Calculated properties

ordered Ga0.5Al0.5N (P3m1) / HSE06@PBE / computed minimum direct band gap: 3.845 eV